First-principles data

Compound & Symmetry & Case & Method & Remark & Mean distance to the nearest neighbour [Å] & Distance between the film's outermost nuclei [Å] & Shortest distance between two atoms [Å] \\
\hline
La2OS2(010) & Pnma, no. 62 & 4.1 Å slab & GGA-PBEsol & - & 2.473 & 3.358 & 2.257 \\
Y2Sc3N5(110) & I4/mmm, no. 139 & 9.3 Å slab & GGA-PBEsol & - & 2.220 & 7.181 & 2.145 \\
HfZrTiN3 & Imm2 & (010) surface, 4.4 Å film & GGA-PBEsol & - & 2.149 & 2.470 & 2.122 \\
TaWN2(11-20) & P-6m2, no. 187 & 8.7 Å slab & GGA-PBE & - & 2.130 & 7.189 & 2.042 \\
MnFe2(0001) & P-3m1, no. 164 & 7.1 Å slab & GGA-PBEsol & doubtful & 2.268 & 5.982 & 2.141 \\
MnCoAl2(110) & P4/mmm, no. 123 & 7.9 Å slab & GGA-PBEsol & - & 2.438 & 6.163 & 2.389 \\
Mg2Y Laves phase(10-10) & - & 5.2 Å slab & GGA-PBEsol & - & 3.059 & 3.753 & 2.884 \\
Sb4Se3Te3(010) & C2/m, no. 12 & 4.1 Å slab & GGA-PBE & - & 2.665 & 5.103 & 2.570 \\